DFT results

Compound & Space group & System & Functional & Remark & Result \\
\hline
ordered W$_{0.75}$Mo$_{0.25}$Ru$_{3}$ & Pmm2 & - & r²SCAN+SOC & - & density of states within about 0.4 eV of the Fermi level 0.973 states/eV per atom \\
Bi2 Ir1 Sc4 & C2/c & Cu substitutional on Ir, 1 out of 4 & hybrid DFT (HSE06) & doubtful: the cell isn't fully relaxed & density of states within about 0.4 eV of the Fermi level 0.450 states/eV per atom \\
SnGe8C & Cm & In substituting for Ge (site 4 of 8), 1 in 24 & hybrid DFT (HSE06) & - & density of states within about 0.4 eV of the Fermi level 0.098 states/eV per atom \\
Pt2 Si1 & I4/mmm & Zr substitutional on Pt, 1 out of 16 & hybrid DFT (HSE06) & - & density of states within about 0.4 eV of the Fermi level 0.331 states/eV per atom \\
Hf3Ti7Ga3Sb3 & P-62m & In substituting for Sb, 1 in 6 & hybrid DFT (HSE06) & - & density of states within about 0.4 eV of the Fermi level 0.446 states/eV per atom \\
In1 Pd3 Ti2 & P$\bar{3}$m1 & Zr substitutional on Ti (next to 3 In, 8 Pd and 3 Ti), 1 out of 12 & DFT (LDA) & - & density of states within about 0.4 eV of the Fermi level 0.964 states/eV per atom \\
TiV3O8 & P1 & Fe substituting for V (site 1 of 3), 1 in 9 & DFT (PBEsol) & doubtful: it relaxed to a cell whose proportions differ from the given one's by over 8% & density of states within about 0.4 eV of the Fermi level 0.476 states/eV per atom; spin polarisation near the Fermi level 40.14 %; net spin moment of the cell 10.44 μB; largest spin moment on one atom 3.337 μB \\
Mo1 Nb1 Te8 V2 & Pmm2 & - & DFT (r2SCAN) & - & density of states within about 0.4 eV of the Fermi level 0.408 states/eV per atom; spin polarisation near the Fermi level 10.57 %; largest spin moment on one atom 1.314 μB \\